Simulation summary

Formula	Symmetry	System	Theory	Remark	Result
CaCdC2N4	R-3m	1 + 1 superlattice	PET-OMAD-S (machine-learned potential)	-	formation energy -0.46 eV/atom
Ba2BiNbO6	C2/m	-	DFT-LDA	-	volume 15.3 Å³/atom
Zr$_4$W intermetallic	#87	same cell size and shape as Ta$_4$W	vdW-DF3-opt1	-	density of states within about 0.2 eV of the Fermi level 1.121 states/eV per atom
ordered TiS$_{1.75}$Te$_{0.25}$	#160	-	DFT (PBEsol)	-	elastic constant C44 30.53 GPa; Poisson's ratio (Hill average) 0.276; longitudinal speed of sound in a polycrystal 4.729 km/s; transverse speed of sound in a polycrystal 2.632 km/s; elastic Debye temperature 324.4 K
Mg2SeTe	R3m	-	r2SCAN meta-GGA	without LO-TO splitting	highest zone-center phonon frequency 303 cm-1
calcium scandium carbide Ca$_2$ScC$_3$	#71	-	HSE06 hybrid DFT	-	formation energy 0.24 eV/atom
LiYTeSe	#160	-	DD-r²SCANH	-	computed smallest direct gap 3.393 eV
sodium magnesium antimonide NaMgSb	#129	-	DFT-LDA	doubtful: it includes the strain energy of another functional's geometry	formation energy -0.52 eV/atom
MgYGaSn	Pmmm	-	MACE-MPA-0 (machine-learned potential)	-	bulk modulus 57 GPa
BaAgPO$_4$	#82	-	r²SCAN+D3(BJ)	-	volume 18.5 Å³/atom
cadmium manganese tin oxide CdMn$_2$SnO$_6$	#146	same cell size and shape as ZnMn$_2$SnO$_6$	r2SCAN meta-GGA	-	lowest optical phonon at the zone centre (negative if imaginary) 127.7 cm⁻¹
Na$_2$GeMoN$_4$	#82	+1.6% [001] uniaxial strain	HSE06+BSE	-	binding energy of the lowest direct exciton 0.512 eV; energy of the lowest bright exciton 2.537 eV